r²SCAN with HSE06 band edges run on rhombohedral BaTiO3 [R3m], F on O's site, with the pure elements as reservoirs (remark: not checked against measurements) finished: formation energy for EF in the middle of the band gap = -2.08 eV, stable charge state q at midgap EF = 1 e